Computed values

A surface Ge atom (bonded to 2 Ge, and to 2 O of the adsorbate; 0.6 Å below the adsorbate-free surface's top heavy atom; one of 2 alike) beside reacted O3 (split into O (on Ge) and O2 (on Ge)) on p(2×2) asymmetric-dimer reconstruction of clean Ge(100) (surface coverage 0.78 nm⁻²) was studied in r2SCAN on r2SCAN+rVV10 geometries (remark: other products may be lower), where its Bader charge of Ge (ground state) equals 0.94 e, its Bader charge of Ge (with the core hole, counting its charge) equals 0.91 e and its range of the initial-state Ge 3d5/2 shifts over the like atoms (highest less lowest) equals 0.07 eV.
Within r2SCAN on r2SCAN+rVV10 geometries, a surface Ge atom (bonded to H and 2 Ge, and to C of the adsorbate; 1.4 Å below the adsorbate-free surface's top heavy atom) beside reacted acetic acid (inserted into a surface Ge-Si bond) on Si0.5Ge0.5(100), with OH on each dimer's Si and H on its Ge, on alternate sides of the row (coverage 0.82 per nm²) (remark: one random arrangement of the alloy; other products may be lower) is found to have a Bader charge of Ge (ground state) of 0.63 e and a Bader charge of Ge (with the core hole, counting its charge) of 0.40 e.
Si on Ge's site next to interstitial H in rutile GeO2 (P42/mnm) (charge +1) was studied in DFT (r2SCAN), where its Bader charge of Ge (one atom 3.0 Å from the defect's centre) equals 2.58 e, its Bader charge of O (mean over 2 atoms 3.1 Å from the defect's centre) equals -1.30 e, its Bader charge of Ge (one atom 3.6 Å from the defect's centre) equals 2.58 e, its Bader charge of O (one atom 3.6 Å from the defect's centre) equals -1.28 e and its Bader charge of O (mean over 2 atoms 3.7 Å from the defect's centre) equals -1.29 e.